crystal	symmetry	theory	result
PdCa5O6	No. 12	r2SCAN meta-GGA	ΔE_f -2.72 eV/atom
In2VF4	I4/mmm	r2SCAN+U	occupation n_2p per F atom 5.6; fluorine 2p band centre (filled states only, valence band top at zero) -6.09 eV
Tl2Pd5Li	No. 139	r2SCAN meta-GGA	worst-axis ρ_0λ 16.5 ×10⁻¹⁶ Ω m²
Hf2MoAu	P4/mmm	r2SCAN meta-GGA	electronic density of states N(E_F) with SO coupling 0.73 per eV per atom